Calculated properties

Within MACE-MPA-0 (machine-learned potential), tetragonal NbRuSr₂O₆ [I4/m] (+1.6% (001) biaxial strain) is found to have a volume of 13.3 Å³/atom.
Within MACE-MPA-0 (machine-learned potential), tetragonal SnPbBa₂O₆ [P4/mmm] (ε_[100] = +1.5%, uniaxial) is found to have an energy relative to the unstrained cell of 1.744 meV/atom and a uniaxial stress, positive in tension of 2.390 GPa.